| Crystal | Case | Method | Remark | Result |
|---|---|---|---|---|
| SiH2Cl adsorbed on Mo(111) | - | rev-vdW-DF2 | - | adsorbate net charge from Bader charge analysis -0.85 e; adsorption-induced work function change at a coverage of one adsorbate per 1.2 nm² 0.22 eV; highest harmonic wavenumber of the adsorbate 1430 cm^-1 |
| H atom adsorbed on Ru(0001) at a CO precoverage of 9.8 nm⁻² | slab cell with a surface area of 1.02 nm² | rev-vdW-DF2 | - | adsorbate net charge from Bader charge analysis -0.23 e; adsorption-induced work function change -0.09 eV; highest harmonic wavenumber of the adsorbate 1167 cm^-1 |
| SiMe3(OEt) adsorbed on amorphous SiO2 with 4.1 OH per nm² | coverage 0.69 per nm², intact | r2SCAN+rVV10 | one small patch, and a learned potential made the glass; the surface is metastable, as it has a lower form | Q_Bader(adsorbate), net 0.05 e; adsorption-induced vacuum level shift -0.25 eV |
| Rh(acetylacetonato)3 on (111)-oriented Rh with predeposited Si at an areal density of 15.9 atoms/nm² | 1.57 nm² cell, acac: acetylacetonate | rev-vdW-DF2 | - | adsorbate net charge from Bader charge analysis 0.03 e; adsorption-induced work function change -0.53 eV; highest harmonic wavenumber of the adsorbate 3110 cm^-1 |